First-principles data

NaTaO3 in Cmcm, (100) surface, 7.2 Å film by PBEsol → ionization potential 7.48 eV
SrCaTi2O6(100) surface in I-42m, No. 121, 10.8-Å-thick slab by PBE (remark: doubtful: it includes the strain energy of another functional's geometry) → surface energy 0.87 J/m2
ThPdSn(110) surface in F-43m, No. 216, 14.2-Å-thick slab by PET-OMat-S (machine-learned potential) → surface energy 1.21 J/m2
InAl2N2P(11-20) surface in P3m1, No. 156, 5.2-Å-thick slab by AM05 → theoretical smallest direct gap 0.754 eV
WC-type niobium mononitride, neutral niobium-site vacancy (V_Nb), biaxially strained by -0.8% in the (0001) plane, cell of 36 atoms by PBE → mean outward shift of the defect site's first shell of neighbours 0.108 Å, largest shift of a host atom 0.157 Å
BN in P-6m2, sheet, 1 layer by HSE06@PBE → ionization potential 6.64 eV
MgZn2O3 in Cm, No. 8, substitutional lanthanum on the magnesium site (La_Mg), 1 of 6 replaced by LDA → substitution energy 0.06 eV
GaAl3As4 in Cc, No. 9 by HSE06 → theoretical band gap 2.10 eV [experimental value: Ga0.25Al0.75As (alloy, F-43m): band gap 2.0 eV (300 K, indirect, Schottky barrier photoresponse)]
1T-hafnium diselenide in P-3m1, No. 164, isolated sheet, thickness of 4 layers by LDA → cleavage energy 0.24 J/m2
CsRb4Ca2As3 in I4/mmm, (100) surface, 10.9 Å film by PBE → work function 2.06 eV
FeCoNi in I4mm, (100) surface, 6.1 Å film by PBEsol → density of states within about 0.2 eV of the Fermi level 1.020 states/eV per atom, spin polarisation near the Fermi level -66.91 %, largest spin moment on one atom 2.855 μB
Si (silicon) in C2/m, No. 12, (100) surface, 10.4 Å layer with hydrogen surface passivation by LDA → ionization potential 4.97 eV